Crystal & Symmetry & System & Method & Remark & Formation energy E_f [eV] \\
\hline
Ti3CoS6 & R-3 & neutral Ti vacancy (site 1 of 2), 30-atom cell, from the pure elements & HSE06 & doubtful: it includes the strain energy of another functional's geometry & 2.79 \\
hexagonal SnRh3 & P63/mmc & neutral rhodium on the tin site (RhSn), Sn-rich case, periodic cell with 24 atoms & PET-MAD-S 1.6 (machine-learned potential) & - & 1.91 \\
trigonal ordered Hf2.5Ti0.5CN2 & P-3m1 & neutral titanium on the hafnium site (TiHf) (site 2 of 3), 36-atom simulation cell, with respect to the elemental phases & PBEsol & - & 0.16 \\
tetragonal ordered In0.5Ga0.25Al0.25As & I-42m & neutral gallium on the aluminum site (GaAl), 40-atom simulation cell, with respect to the elemental phases & HSE06 & doubtful: it includes the strain energy of another functional's geometry & 0.35 \\
orthorhombic NbMo2TiS8 & Imm2 & neutral missing molybdenum atom (VMo), 24-atom simulation cell, with respect to the elemental phases & r2SCAN & doubtful: it includes the strain energy of another functional's geometry & 6.24 \\
orthorhombic Al3ZnSc2 & Pmm2 & neutral missing scandium atom (VSc) (next to 10 Al, 2 Sc and 2 Zn), 36-atom simulation cell, with respect to the elemental phases & PBEsol & - & 2.99 \\
Pt2Ni2Cu2Al9 & P-3m1 & neutral Ni vacancy, 45-atom cell, from the pure elements & HSE06 & doubtful: it includes the strain energy of another functional's geometry & 2.43 \\
triclinic ordered Ga0.25Al0.75N & P-1 & neutral missing aluminum atom (VAl) (site 2 of 3), 32-atom simulation cell, with respect to the elemental phases & LDA & doubtful: it includes the strain energy of another functional's geometry & 8.10 \\
hexagonal Zn6Zr2Ca & P6/mmm & neutral missing zinc atom (VZn), 27-atom simulation cell, with respect to the elemental phases & PBEsol & doubtful: the cell's symmetry or starting geometry may have kept it from a lower structure & 1.67 \\
triclinic Cu11CaSi & P-1 & neutral missing copper atom (VCu) (next to 8 Cu and 2 Si), 26-atom simulation cell, with respect to the elemental phases & optPBE-vdW & doubtful: it includes the strain energy of another functional's geometry & 0.52 \\
tetragonal In3TiSc12 & P4/mmm & neutral oxygen interstitial defect (O_i), 32-atom simulation cell, with respect to the elemental phases & BEEF-vdW & doubtful: it includes the strain energy of another functional's geometry & -6.10 \\
monoclinic VZrO4F & C2/m & neutral zirconium on the vanadium site (Zr_V), 28-atom simulation cell, with respect to the elemental phases & r2SCAN+rVV10 & - & 0.98 \\
Cd4Zn2S5Te & P3m1 & neutral S vacancy (site 2 of 5), 36-atom cell, from the pure elements & PET-OMat-S (machine-learned potential) & - & 2.71 \\
orthorhombic ZrLa2O5 & Cmcm & neutral missing lanthanum atom (VLa), 32-atom simulation cell, with respect to the elemental phases & r2SCAN & - & 12.45 \\
trigonal MoHf3C2Si2 & P3m1 & neutral missing silicon atom (VSi) (next to 3 Hf and 3 Mo), 32-atom simulation cell, with respect to the elemental phases & PET-OMat-S (machine-learned potential) & - & 1.86 \\
hexagonal RuI3 (ruthenium(III) iodide) & P63/mcm & neutral native iodine interstitial (I_i), I-rich case, periodic cell with 24 atoms & r2SCAN+rVV10 & doubtful: the cells may differ in a second way, such as a distortion that only some of them made, so their differences needn't come from the stated change & 1.13 \\